At the r2SCAN+U level, CaZnNiF6 (space group P42nm) shows an electron density of states mass of 23 m_e, an effective density of conduction states at 300 K of 2.7e+21 per cm³, a distance to the next conduction band of its spin of 0.00 eV, a hole mass of 28 m_e, a hole density of states mass of 19 m_e and an effective density of valence states at 300 K of 2.1e+21 per cm³.
According to DFT-r2SCAN, GaZn₂Sr₂ (space group C2/c, no. 15) has a width of hyperbolic range of 0.00 eV and a mean interband ε2 from 800 to 2500 nm of 44.
According to DFT-r2SCAN, Zn₂Mg₇Ca₃ (space group R-3m, no. 166) has a unscreened plasma energy of free electrons of 4.57 eV, a least unscreened plasma energy over polarisations of 4.34 eV, a lowest plasmon of 10.56 eV, a plasmonic quality −ε1/ε2 at 633 nm of 1.5, a sunlight absorbed by an opaque piece of 21 % and a daylight through a 10 nm film of 37 %.
At the DFT-r2SCAN level, TiNi5Zn2 (space group I4/mmm) shows a reflectance (450 nm) of 63 %, a reflectance (550 nm) of 63 %, a reflectance (633 nm) of 66 % and a reflectance (650 nm) of 66 %.
According to DFT-r2SCAN, Sn₂Al₄La₃ (space group P-62m, no. 189) has an electrons per atom (filled shells, Sn 5s) of 1.3, a band centre from the Fermi level (filled shells, Sn 5s) of -7.59 eV, an electrons per atom (filled shells, Sn 5p) of 2.7 and a band centre from the Fermi level (filled shells, Sn 5p) of -2.32 eV.
At the r2SCAN+rVV10 level, C15H10BrHgI2N3O (space group P21/m) shows an electrons per atom (filled shells, Hg 5d) of 9.9, a band centre from the valence band top (filled shells, Hg 5d) of -6.41 eV, an electrons per atom (filled shells, C 2p) of 2.6, a band centre from the valence band top (filled shells, C 2p) of -5.29 eV, an electrons per atom (filled shells, O 2p) of 4.6 and a band centre from the valence band top (filled shells, O 2p) of -3.45 eV.
At the r2SCAN+rVV10 level, Na₂K₂P₂S₆ (space group C2/m, no. 12) shows a volume of 25.1 Å³/atom.
At the DFT-r2SCAN level, GdOHSe (space group P2₁/m, no. 11) shows an elastic constant (C46) of 12.3 GPa.
According to r2SCAN+rVV10, MnBaSe₂ (space group P2₁/c, no. 14) has a quadrupole coupling size (Mn) of 15.9 MHz and a highest NQR line (Mn) of 4.25 MHz.
According to DFT-r2SCAN, Ag₇Mg₂ (space group Cmcm, no. 63) has a mean Bader basin volume (Mg) of 6.3 Å³ and a mean Bader basin volume (Ag) of 20.7 Å³.
According to DFT-HSE06, V₂FeO₆ (space group C2/c, no. 15) has a sizes of the largest moments within atomic spheres (Fe) of 3.45 μB.
At the DFT-r2SCAN level, NiRuIr4 (space group Pmmm) shows a mean Bader charge (Ni) of 0.30 e, a mean Bader charge (Ru) of 0.28 e and a mean Bader charge (Ir) of -0.14 e.
According to DFT-HSE06, NbPbRbS₄ (space group P2₁/m, no. 11) has a theoretical least direct gap of 3.11 eV, a theoretical band gap with spin-orbit coupling of 2.76 eV and a theoretical least direct gap with spin-orbit coupling of 2.91 eV.
According to DFT-r2SCAN, ferroelectric NbLiO₃ has an electrons per atom (filled shells, Nb 4d) of 2.5, a band centre from the valence band top (filled shells, Nb 4d) of -3.25 eV, an electrons per atom (filled shells, O 2p) of 4.9 and a band centre from the valence band top (filled shells, O 2p) of -1.82 eV.
At the r2SCAN+rVV10 level, UAgKS₃ (space group Cmcm, no. 63) shows an effective density of valence states at 300 K of 2.1e+20 per cm³, a distance to the next valence band of its spin of 0.01 eV and a distance to the valence top of the other spin of 1.09 eV.
At the DFT-r2SCAN level, NiMn₂ (space group Pnma, no. 62) (remark: metallic, and in good metals electrons carry most of the heat) shows a bulk over shear modulus of 1.96, a longitudinal sound speed of 5.15 km/s, a transverse sound speed of 2.84 km/s, a mean sound speed of 3.16 km/s, a Debye temperature of 401 K and a minimum lattice thermal conductivity of 1.1 W/(m K).
At the r2SCAN+rVV10 level, Bi₃Ba₂ (space group P4/mbm, no. 127) shows a nearest neighbours (Bi–Bi) of 3.13 Å and a nearest neighbours (Ba–Bi) of 3.51 Å.
According to DFT-r2SCAN, Sr2Sn3 (space group P4/mbm) has a resistivity times mean free path along worst axis of 28.1 ×10⁻¹⁶ Ω m².
At the DFT-r2SCAN level, Rb2ZnSnF6 (space group Fm-3m) shows a theoretical band gap of 3.59 eV.
According to DFT-r2SCAN, Sn₂Sc₂Y₂N (space group I4/mmm, no. 139) has a permittivity at 633 nm (ε1) of 5.2 and a permittivity at 633 nm (ε2) of 16.
At the r2SCAN+rVV10 level, PaTlCsCl₆ (space group P-31c, no. 163) shows a magnetic moment of 0.11 μB/atom.
At the DFT-r2SCAN level, Pt2ZrGe (space group Cmcm) shows a quadrupole coupling size (Ge) of 5.20 MHz and a highest NQR line (Ge) of 0.862 MHz.
According to DFT-r2SCAN, Bi₂MoTi₆ (space group P-62m, no. 189) has a plasma frequency of 1.61 eV, a rms Fermi velocity of 1.60 ×10⁵ m/s, a resistivity times mean free path of 33.3 ×10⁻¹⁶ Ω m², a lowest plasma frequency of 1.41 eV, a highest plasma frequency of 1.94 eV and a resistivity times mean free path along best axis of 24.9 ×10⁻¹⁶ Ω m².
At the r2SCAN shifted to the HSE06 gap with spin–orbit coupling level, ZrCu₂Bi₂O₄Se₂ (space group I4/mmm, no. 139) shows a refractive index at long wavelengths of 3.37, an electronic permittivity of 11.4, a refractive index at 589 nm of 3.46, a birefringence at long wavelengths of 0.029, a birefringence at 589 nm of 0.812 and an onset of direct absorption at 1 per μm of 1.19 eV.
At the DFT-r2SCAN level, SnLa₄GeN (space group Cmcm, no. 63) shows a net spin moment (with spin-orbit coupling) of 0.48 μB per formula unit.
According to DFT-r2SCAN, Hg₃AsO₄Br (space group P2₁3, no. 198) has a mean Bader charge (Hg) of 0.79 e, a mean Bader charge (As) of 2.78 e, a mean Bader charge (O) of -1.16 e and a mean Bader charge (Br) of -0.50 e.
According to DFT-r2SCAN, LiPtTeO6 (space group P-31c) has a theoretical whole band gap of the insulating spin of 2.93 eV.
According to DFT-r2SCAN, K₂RuO₆H₆ (space group P-1, no. 2) has an electron density of states mass of 8.5 m_e, an effective density of conduction states at 300 K of 6.2e+20 per cm³, a distance to the next conduction band of its spin of 0.17 eV, a hole mass of 10 m_e, a hole density of states mass of 12 m_e and an effective density of valence states at 300 K of 1e+21 per cm³.
According to DFT-r2SCAN, Sn₄Al₃MgBa₂ (space group P-4m2, no. 115) has a shear modulus of 22.9 GPa, a Young's modulus of 58.8 GPa, a Poisson ratio of 0.29, a density of 5.07 g/cm³, a hydrostatic bulk modulus of 46.1 GPa and a universal anisotropy index of 0.96.
According to DFT-r2SCAN, Cs₂NaCoC₆N₆ (space group P2₁/c, no. 14) has a formation energy of -0.25 eV/atom.
At the DFT-r2SCAN level, Ni₃Mo₄Sc₂C₃ (space group C2/c, no. 15) shows a resistivity times mean free path along worst axis of 25.4 ×10⁻¹⁶ Ω m² and a spin polarisation of current of 9 %.
According to r2SCAN shifted to the HSE06 gap, BiLaBa₂O₆ (space group C2/m, no. 12) has an onset of direct absorption at 1 per μm of 4.01 eV, a theoretical onset above band gap of 0.51 eV, an onset of direct absorption at 10 per μm of 4.31 eV, a direct absorption at 589 nm of 0.00 per μm and an efficiency of an ideal solar cell 0.5 μm thick by direct absorption of 0.0 %.